Formula  Symmetry  Case  Theory  Result
ScCoNiSi3(1 1 2) slab  #139  no spin  r²SCAN  γ_surf 1.90 J m⁻²
MgCd2Te3  #44  temperature: 600, bands: hse06, carriers: electrons, doping: 19  strained cells' stresses (r2SCAN+rVV10)  longitudinal elastic modulus (AMSET input) 59 GPa